{"formula": "HCO on Ru(10-15) with 1.2 dmpd nm⁻² preadsorbed", "case": "1.69 nm² cell, dmpd: 2,4-dimethylpentadienyl", "xc": "RPBE//rev-vdW-DF2", "remark": "the same calculation in rev-vdW-DF2 missed its lab check on clean surfaces; the clean surface's cell may differ in width", "change in adsorption energy relative to the clean surface (positive = weaker binding) [eV]": -0.03}